BaAg2S2 (010) (space group No. 62) / r2SCAN+rVV10 / surface energy: 0.66 J/m2
CsDyCdTe3 (010) (space group No. 63) / r2SCAN+rVV10 / surface energy: 0.28 J/m2
Ti2VC3 (10-11) (space group No. 194) / GGA-PBEsol / surface energy: 2.67 J/m2
Hg2Sn (11-21) (space group No. 164) / r2SCAN+rVV10 / surface energy: 0.45 J/m2
monoclinic tridymite (SiO2) (space group Cc), (101) surface / r²SCAN (remark: may be polar) / surface energy: 2.00 J/m2 [measured: SiO2 (amorphous): mean surface energy = 0.26 J/m² (siloxane (Si-O-Si) surface)]
MgSb2S4 (001) (space group No. 62) / r2SCAN+rVV10 / surface energy: 0.39 J/m2
NaLa2BiSeS (space group P-3m1), (01-12) surface / r2SCAN+rVV10 / surface energy: 0.71 J/m2
Ta2Ru4ZnSn (01-18) (space group No. 166) / r²SCAN / surface energy: 2.49 J/m2
SrOs3RhB4 (110) (space group No. 2) / r²SCAN / surface energy: 1.93 J/m2
Bi2Ti2O7 (space group P32), (01-14) surface / r²SCAN / surface energy: 0.72 J/m2
cubic CdO2 (space group Pa-3), (511) surface / GGA-PBEsol (remark: may be polar) / surface energy: 0.70 J/m2
PtSiS3 (40-1) (space group No. 12) / r2SCAN+rVV10 / surface energy: 0.18 J/m2